Crystal; System; Functional; Remark; Result
SiH2F adsorbed on the Ru (0001) facet; -; rev-vdW-DF2; some starts fell apart, so it may be short-lived; "d_min(Si–Ru), adsorbate Si to surface Ru 2.32 Å; d_min(H–Ru), adsorbate H to surface Ru 1.69 Å; length of the F–Si bond in the adsorbed state 1.60 Å; length of the Si–H bond in the adsorbed state 1.88 Å"
Si2H6 adsorbed on CsCl-type RuSi(110) with Ru/Si termination; -; rev-vdW-DF2; an adsorbate has partly split; "d_min(Si–Ru), adsorbate Si to surface Ru 2.43 Å; d_min(H–Ru), adsorbate H to surface Ru 1.72 Å; longest Si–H bond in the adsorbed species 1.74 Å; intramolecular Si–Si bond length of the adsorbed species 2.88 Å"
adsorbed SiH4 on clean RuAl(110); coverage 1.00 per nm², reacted: split into SiH2 (on Ru) and 2 × H (on Ru), 2 Si-H bonds opened; rev-vdW-DF2; -; d_min(Si_ads-Ru_surf) 2.41 Å